Calculated properties

## AlNi3Ca2P4 (space group P-4m2, No. 115)
r2SCAN meta-GGA results
states at the Fermi level: 0.30 per eV per atom

## Cu9CaGe4 (space group I4/mcm, No. 140)
r2SCAN meta-GGA results
quadrupole coupling size (Ge): 29.3 MHz
highest NQR line (Ge): 4.55 MHz

## MgVP2O7 (space group P-1)
r²SCAN+U results
quadrupole coupling size (V): 5.18 MHz
highest NQR line (V): 1.07 MHz

## Ga4Pt3MnCa2 (space group P-4m2, No. 115)
r2SCAN meta-GGA results
formation energy: -0.82 eV/atom